ZnSe2O5 [Pbcn], neutral Se vacancy, 32-atom cell | r²SCAN | theoretical largest energy gap near the Fermi level 2.404 eV | theoretical gap between the highest occupied and lowest unoccupied levels 0.000 eV
BiTa2Ge2Sb [P4mm, tetragonal] | r²SCAN | electronic density of states near the Fermi level (within about 0.4 eV) 0.267 states/eV per atom
MoSeS, sheet | GGA-PBE (remark: doubtful) | VBM depth below vacuum 5.70 eV
LiCd [R-3m] | RPBE | electronic density of states near the Fermi level (within about 0.4 eV) 0.377 states/eV per atom
ordered W0.75Mo0.25Se1.5Te0.5 [Pmm2, orthorhombic], I_Te center, 1 in 4 | PBE+D3(BJ) | substitutional energy 0.72 eV
GaScPN [I-4m2, tetragonal] | MACE-MPA-0 (machine-learned potential) (remark: doubtful: the cell and its end members may not have kept one structure) | mixing enthalpy with respect to P4/mmm GaScN2 and P4/mmm GaScP2 159.0 meV per atom
ferroelectric LiTaO3 [R3c], (11-20) surface, 10.4 Å film | GGA-PBEsol (remark: doubtful: it includes the strain energy of another functional's geometry) | surface energy per unit area 1.34 J m⁻²
RuCoSi2 [P21, monoclinic] | r²SCAN | theoretical band gap E_g 0.00 eV